Within r2SCAN ΔSCF on r2SCAN+rVV10 geometries, a surface Zr atom (bonded to 6 O, and to Cl of the adsorbate; 1.2 Å below the adsorbate-free surface's top heavy atom; one of 4 alike) beside the adsorbed product of the step HfCl4 → HfCl3* + Cl* on ZrO₂(1̄11) (monoclinic, clean surface) (surface coverage 0.75 nm⁻²) (remark: its lab check passed, but had no case like this; its calibration, in a metal, may not carry over; the product may have lower forms; less sure for a transition metal in a compound) is found to have a core-level Zr 3d5/2 binding energy (from the vacuum level of the adsorbate-free surface, calibrated to one measured line) of 186.89 eV.
Within GGA-PBEsol, an uncharged 180° domain wall in an SnS-type monolayer of SnS (at +4% strain along the armchair axis with the other axis held, started on a row with an upper metal, two walls per 10 cells) (remark: not checked against measurements; the wall may be at a saddle, and functionals differ widely) is found to have a wall energy (negative if stripes are preferred) of 23.74 meV/Å, a wall width (from the steepest gradient between rows) of 9.2 Å and a peak polar displacement between the walls as a share of the uniform layer's of 0.97.
Within r²SCAN, an O atom (bonded to 3 In and 1 Zn; 3.48 Å from the defect) at an O vacancy holding one H (charge +1; as H on metal; the missing O was bonded to 3 In; nearest metals In at 2.1 Å, In at 2.1 Å, In at 2.6 Å, In at 3.3 Å and Zn at 3.5 Å) in amorphous In-Ga-Zn oxide (In:Ga:Zn = 2:1:2) (remark: such values missed their lab check; a learned potential made the glass) is found to have a quadrupole coupling C_Q of ¹⁷O of -2.93 MHz and a field-gradient asymmetry η of 0.40.
Within LDA, O-deficient orthorhombic Pca2_1 ZrO₂ with uncompensated vacancies on 4.69% of the O sites (σ = 0, Zr₃₂O₆₁ cell, uniform +P → tetragonal → −P switching) (remark: not checked against measurements) is found to have a switching barrier of 42.9 meV per formula unit, an energy of the reversed state relative to the start, with the dopants left in place of 0.0 meV per formula unit and a spontaneous polarization (half the charge switched along c) of 60.2 μC/cm².
Within r²SCAN, an O atom (bonded to 4 In; 2.33 Å from the defect) at an O vacancy holding two H (charge 0; as two H on metals; the missing O was bonded to 2 In, 1 Ga and 1 Zn; nearest metals In at 1.8 Å, Ga at 2.1 Å, Zn at 2.4 Å, In at 2.4 Å and In at 3.4 Å) in amorphous mixed oxide of indium, gallium and zinc in the atomic proportions 2:3:1 (remark: such values missed their lab check; a learned potential made the glass) is found to have a quadrupole coupling C_Q of ¹⁷O of 3.97 MHz and a field-gradient asymmetry η of 0.05.
gaseous SiCl3(OPh) (name: trichloro(phenoxy)silane) was studied in binary-encounter-Bethe (BEB) theory on Hartree-Fock orbitals with an ωB97M-V threshold (remark: not checked against measurements), where its peak total electron-impact ionization cross section equals 23.9 Å² and its electron energy at the peak of the ionization cross section equals 76 eV.
Within PBEsol + Landauer transport, the Σ3 (441)/(225)[1-10] asymmetric tilt grain boundary in rock-salt TiN (remark: the same calculation in r2SCAN missed its lab check on pure metals' clean boundaries) is found to have a specific resistance of 1.06 fΩ m², a mean electron reflection probability (incident from the (441) grain) of 57.7 %, a mean electron reflection probability (incident from the (225) grain) of 57.1 % and a Landauer conductance per area of 0.5394 ×10¹⁵ S/m².
MoO2Cl2 adsorbed on a full inhibitor layer of aniline (bound by aniline → aniline*; 1.8 per nm²), less one molecule per cell, on bare Pt(111) slab (supercell area of 1.67 nm²) was studied in transition-state theory on optB88-vdW//r2SCAN+rVV10 (remark: not checked against measurements; with estimated vibrations), where its Arrhenius activation energy of molecular desorption (400 °C) equals 1.67 eV, its log10 of the rate constant of molecular desorption in s⁻¹ (250 °C) equals 1.3, its log10 of the rate constant of molecular desorption in s⁻¹ (400 °C) equals 4.9 and its log10 of the rate constant of molecular desorption in s⁻¹ (550 °C) equals 7.1.
A C atom (bonded to 3 H and C; 2.4 Å above the adsorbate-free surface's top heavy atom) of intact adsorbed Si(OEt)4 on O(2×2)/Ru(0001) surface with hcp-site O at 1/4 ML coverage (surface coverage 0.99 nm⁻²) was studied in r2SCAN+rVV10, where its bond length C-H equals 1.09 Å and its bond length C-C equals 1.51 Å.
the second transition state in the aqueous cleavage of the Si-O bond of SiF3-OSi(OH)3 (a cluster model of SiO2) by HF2⁻ with NH4⁺ (3 further explicit waters, etchant at 1 mol/L, its parts already together, associative path; at this point: Si-F forms and H transfer) was studied in B3LYP-D4/C-PCM, where its Si-O distance (bond to the leaving group) equals 1.702 Å, its magnitude of the imaginary frequency equals 114 cm-1, its Si-F distance (forming bond) equals 2.564 Å and its angle between the forming bond and the bond to the leaving group equals 78 degrees.
Within HSE06 (partly with r2SCAN force constants) + T-matrix and Boltzmann transport, a carbon-on-nitrogen substitution in c-BN (q = -1, defect density 1×10²⁰ cm⁻³, without phonon-carrier scattering) (remark: the same calculation in r2SCAN missed its lab check on dopants that give free carriers; the defect's scattering is probably a little low) is found to have a mean phonon-defect scattering rate (3 THz) of 0.0014 ns⁻¹, a mean phonon-defect scattering rate (4 THz) of 0.0049 ns⁻¹, a mean phonon-defect scattering rate (6 THz) of 0.028 ns⁻¹, a mean phonon-defect scattering rate (8 THz) of 0.092 ns⁻¹, a mean phonon-defect scattering rate (12 THz) of 0.39 ns⁻¹ and a mean phonon-defect scattering rate (16 THz) of 1.4 ns⁻¹.
Within r2SCAN-D4/SMD//B3LYP-D4, the rupture of the Si–N linkage upon H₂PO₄⁻ attack on Si(NH₂)₃–N(SiH₃)₂ (a molecular model of silicon nitride) in aqueous media (with 3 extra explicit water molecules and 1 M etchant, via an associative route) (remark: this method missed its lab check) is found to have a Gibbs energy of the product complex relative to the separated reactants (25 °C) of -75.9 kJ/mol.
A Zr atom (in C4H12N2Zr; bonded to 2 N, and to 3 O of the surface) of the adsorbed product of the step O-H* + O-Zr(NMe2)3* → (O)2Zr(NMe2)2* + HNMe2 (earlier: Zr(NMe2)4 binds at O-H and loses NMe2 as HNMe2) on hydroxylated α-Al₂O₃(0001) (15.3 bridging OH/nm²) (surface coverage 0.73 nm⁻²) was studied in HSE06 ΔSCF on r2SCAN+rVV10 geometries (remark: its lab check passed, but had no case like this; its calibration, in a metal, may not carry over; the product may have lower forms; less sure for a transition metal in a compound), where its core-level Zr 3d5/2 binding energy (from the vacuum level of the adsorbate-free surface, calibrated to one measured line) equals 184.92 eV.
the Ru vacancy at the Si-terminated RuSi(210) surface (CsCl structure) (unreconstructed surface, lowest-energy termination) was studied in r²SCAN (remark: not checked against measurements; this ideal face wouldn't be stable in equilibrium), where its effective formation energy (against the bulk, stoichiometric crystal at 300 °C) equals -0.35 eV.
The removal of one surface atom as AlCl3(g) on AlN(10-10), with one NH2 on each top Al and one H on each top N, after replacing 6.5 NH2 per nm² by Cl (cell area 0.93 nm²) was studied in HSE06//r2SCAN+rVV10 (remark: not checked against measurements; an upper bound), where its removal energy (at the easiest site found, with any ligands taken from the surface) equals 5.61 eV.
A Zn atom (bonded to 5 O at 1.93 to 2.24 Å) in amorphous mixed oxide of indium, gallium and zinc in the atomic proportions 1:1:2 (pristine structure from quench run 4) was studied in LAK on r2SCAN geometries (remark: such values missed their lab check; a learned potential made the glass), where its quadrupole coupling C_Q of ⁶⁷Zn equals 35.3 MHz.
Al₅W (space group No. 182) ((0001) surface orientation, [112̄0] transport direction, no grain boundaries, purely diffuse surface scattering) was studied in r2SCAN + a Boltzmann size-effect model (remark: not checked against measurements; its bulk resistivity comes from a calculation that missed its lab check), where its thin-film resistivity at 295 K (5 nm thick) equals 29.1 μΩ cm, its thin-film resistivity at 295 K (10 nm thick) equals 20.2 μΩ cm and its thin-film resistivity at 295 K (20 nm thick) equals 15.2 μΩ cm.
The reaction H* + H* → H2(g) (recombinative desorption) at an adatom and the nearest rest atom (Ge-H and Ge-H) on otherwise clean Ge(111)-2×2 with adatoms (surface supercell of 1.66 nm²) was studied in RPBE//r2SCAN+rVV10 (remark: not checked against measurements; other bonds change too), where its reaction energy (to the separated products) equals 0.15 eV, its reaction energy (to the adsorbed products, before desorption) equals 0.16 eV and its desorption energy of the gaseous product equals -0.02 eV.
Al3Ni (space group Pnma) was studied in HSE06 (remark: not checked against measurements), where its ballistic conductance per area (across the (001) plane) equals 0.485 ×10¹⁵ S/m², its ballistic conductance per area (across the (100) plane) equals 0.432 ×10¹⁵ S/m², its ballistic conductance per area (across the (010) plane) equals 0.547 ×10¹⁵ S/m², its ballistic conductance per area (across the (110) plane) equals 0.497 ×10¹⁵ S/m², its ballistic conductance per area (across the (101) plane) equals 0.466 ×10¹⁵ S/m² and its ballistic conductance per area (across the (011) plane) equals 0.499 ×10¹⁵ S/m².
Within LAK on r2SCAN geometries, an H atom (neighbours Ga at 1.58 Å (which has 3 O), In at 2.20 Å (5 O); nearest O at 2.69 and 2.73 Å) at an O vacancy holding one H (charge 0; as H on metal; the missing O was bonded to 2 In and 1 Ga; nearest metals Ga at 1.6 Å, In at 2.2 Å, In at 2.7 Å, Ga at 3.1 Å and Ga at 3.4 Å) in non-crystalline In-Ga oxide of metal composition In:Ga = 1:2 (remark: not checked against measurements; a learned potential made the glass; this form is never the stable one in HSE06) is found to have an isotropic ¹H hyperfine coupling of 33.4 MHz, a principal ¹H hyperfine value (smallest in size) of 30.2 MHz, a principal ¹H hyperfine value (middle in size) of 31.8 MHz and a principal ¹H hyperfine value (largest in size) of 38.4 MHz.
An In atom (bonded to 6 O; 2.91 Å from the defect) at interstitial H (charge +1; as a hydroxyl; nearest metals Zn at 2.4 Å, In at 2.6 Å, Ga at 2.6 Å, In at 2.8 Å and In at 2.9 Å) in a-InGaZnO₄ model prepared by cooling at 270 K/ps was studied in r²SCAN (remark: not checked against measurements; a learned potential made the glass; without the cell's charged background, about 0.2 eV higher per unit of positive charge; with the core hole its sign may differ), where its initial-state In 1s binding-energy shift (relative to its element's mean in the defect-free film) equals -0.04 eV and its initial-state In 1s binding-energy shift (relative to the same atom without the defect) equals 0.21 eV.
gaseous CoCl2(NH3) was studied in r2SCAN-D4//PBE0-D3(BJ), where its energy of the broken-symmetry doublet relative to the quartet equals 52.3 kJ/mol.
Within PBEsol ΔSCF on r2SCAN+rVV10 geometries, a surface Ti atom (bonded to 10 Si; 2.2 Å below the surface's top heavy atom; one of 4 alike) of bare C54-TiSi2(001) (remark: its lab check passed, but had no case like this; the thin slab distorts; the surface is metastable, as it has a lower form) is found to have a core-level Ti 2p3/2 binding-energy shift (relative to the substrate's own line) of 0.01 eV.
Within HSE06+D3(BJ)//r2SCAN+rVV10, a single Ir adatom on bare β-Si3N4(0001) (unreacted with the surface) (remark: the same calculation in r2SCAN+rVV10 missed its lab check; the surface is metastable, as it has a lower form) is found to have a binding energy against the free atom (positive if bound) of 5.78 eV.